{"compound": "TaNb2W4Al", "space_group": "P4/mmm", "method": "PET-MAD-S 1.6 (machine-learned potential)", "lowest zone-centre optic mode frequency (negative when imaginary) [cm⁻¹]": 119.3}